When the post-reactive complex for TaHBr₄ + AlH₃ → TaH₂Br₃ + AlH₂Br (ligand exchange, gas phase) (calculated as a singlet) is calculated with ωB97M-V//ωB97X-D3(BJ) (remark: not checked against measurements), the relative enthalpy at 298 K (vs. separated reactants) is -160.2 kJ/mol.
When the HfI₄···(CH₃)₂NNH₂ reactant complex on the gas-phase protonolysis pathway to Hf(CH₃N(CH₃)NH)I3 + HI (calculated as a singlet) is calculated with r²SCAN-D4//ωB97X-D3(BJ) (remark: not checked against measurements), the relative enthalpy at 298 K (vs. separated reactants) is -87.9 kJ/mol.
When the reactant complex of the gas-phase addition Ta((CH3)3CN)(N(CH3)2)3 + HCl → Ta((CH3)3CNH)(N(CH3)2)3Cl (calculated as a singlet) is calculated with ωB97M-V//ωB97X-D3(BJ) (remark: not checked against measurements), the relative enthalpy at 298 K (vs. separated reactants) is -35.0 kJ/mol.
When the pre-reactive complex for gas-phase ligand exchange between MoCl₅ and Al(C₂H₅)₃ to form Mo(C₂H₅)Cl₄ and Al(C₂H₅)₂Cl (in the doublet electronic state) is calculated with PBE0-D3(BJ)//ωB97X-D3(BJ) (remark: not checked against measurements), the relative enthalpy at 298 K (vs. separated reactants) is -44.9 kJ/mol.
We ran PBE0-D3(BJ)//ωB97X-D3(BJ) on the post-reactive complex for InH₂F + AlH₃ → InH₃ + AlH₂F (ligand exchange, gas phase) (calculated as a singlet) (remark: not checked against measurements) and found that its relative enthalpy at 298 K (vs. separated reactants) is -220.0 kJ/mol.
We ran PBE0-D3(BJ)//ωB97X-D3(BJ) on the exit-channel complex of the protolysis NbF₅(g) + HBr(g) → NbBrF₄(g) + HF(g) (calculated as a singlet) (remark: not checked against measurements) and found that its relative enthalpy at 298 K (vs. separated reactants) is 1.0 kJ/mol.
When the reactant complex of the gas-phase protolysis Ni(acac)2 + HCOOH → Ni(HCOO)(acac) + Hacac (triplet; Hacac: acetylacetone (enol), acac: acetylacetonate) is calculated with PW6B95-D3(BJ)//ωB97X-D3(BJ) (ωB97X-V for some structures) (remark: not checked against measurements; a ground state's spin is unsure), the relative enthalpy at 298 K (vs. separated reactants) is -70.6 kJ/mol.
We ran r²SCAN-D4//ωB97X-D3(BJ) on the pre-reactive complex for the oxidative addition reaction IrCl₃ + Si₂H₆ → Ir(SiH₃)₂Cl₃ in the gas phase (total spin 1) (remark: not checked against measurements; strong spin-orbit coupling is left out) and found that its relative enthalpy at 298 K (vs. separated reactants) is -141.6 kJ/mol.